Calculated properties

r2SCAN on r2SCAN+rVV10 geometries predicts that a surface Pt atom (bonded to 9 Pt, and to C of the adsorbate; 0.2 Å above the adsorbate-free surface's top heavy atom; one of 6 alike) beside reacted dicobalt hexacarbonyl tert-butylacetylene (split into C12H9Co2O6 (on Pt) and H (on Pt)) on clean Pt(111) (θ = 0.94 nm⁻²) (remark: other products may be lower) has a Pt Bader charge (ground state) of 0.00 e, a Bader atomic charge q(Pt) in the core-hole final state, hole charge counted of 0.06 e and a CLS_max − CLS_min for Pt 4f7/2 over like atoms (initial state) of 0.31 eV.